DFT results

Q: What does HSE06 give for a neutral Ga vacancy (V_Ga) (next to 1 As and 3 Sb) in In5Ga2AsSb6 (Cm) (42-atom cell) (remark: doubtful)?
A: The net spin moment of the cell is 0.499 μB and the largest spin moment on one atom is 0.030 μB.

Q: What does LDA+U give for a Nb atom occupying a Si lattice site (Nb_Si) in tetragonal SiS2 (I-42d) (1 in 8)?
A: The net spin moment of the cell is 1 μB and the largest spin moment on one atom is 0.491 μB.

Task: estimate the r2SCAN result for a Ge atom occupying a Bi lattice site (Ge_Bi) in Bi2Ti4O11 (C2/m) (1 in 6).
Answer: net spin moment of the cell 1 μB and largest spin moment on one atom 0.163 μB

Q: What does PBEsol give for P substituting for Sn in cubic BaSnO3 (Pm-3m) (1 in 8) (remark: doubtful)?
A: The net spin moment of the cell is 0.346 μB and the largest spin moment on one atom is 0.037 μB.

Task: estimate the r2SCAN+rVV10 result for Mn substituting for Zn in ilmenite-type ZnGeO3 (R-3) (1 in 8).
Answer: net spin moment of the cell 5 μB and largest spin moment on one atom 4.280 μB

Q: What does TASK give for a Ni atom occupying a Li lattice site (Ni_Li) (site 2 of 2) in Li3AlGa2O6 (C2/m) (1 in 12)?
A: The net spin moment of the cell is 0.999 μB and the largest spin moment on one atom is 0.957 μB.

Task: estimate the r2SCAN+D3(BJ)-ATM result for a La atom occupying a Sc lattice site (La_Sc) in ScCu2O4 (C2/c) (1 in 4).
Answer: net spin moment of the cell 3.996 μB

Task: estimate the optB88-vdW result for Fe substituting for Si in Cu2CdSiS4 (Pmn21) (1 in 4).
Answer: net spin moment of the cell 4 μB and largest spin moment on one atom 3.182 μB